Task: estimate the PBE result for CoPdF4 (Cmmm, No. 65) (+0.5% biaxial strain in the (001) plane).
Answer: density of states within about 0.2 eV of the Fermi level 0.614 states/eV per atom, spin polarisation near the Fermi level -9.07 %, largest spin moment on one atom 2.540 μB, energy relative to the unstrained cell -20.02 meV/atom and mean in-plane stress, positive in tension 0.445 GPa

Task: estimate the r²SCAN result for an atomically thin sheet of PdNb2S3Se3 (+1.2% biaxial strain in its plane).
Answer: theoretical band gap 0.0 eV

Q: What does GFN1-xTB (tight binding) give for Ga7AlN8 (P3m1, No. 156) (-2% biaxial strain in the (0001) plane)?
A: The energy relative to the unstrained cell is 7.181 meV/atom and the mean in-plane stress, positive in tension is -4.609 GPa.

Q: What does PBE give for NiZnInSb (P3m1) (+1.5% biaxial strain in the (0001) plane, other dimensions held)?
A: The mean distance to the nearest neighbour is 2.616 Å, the shortest distance from In to its first shell of neighbours is 2.703 Å and the longest distance from In to its first shell of neighbours is 2.894 Å.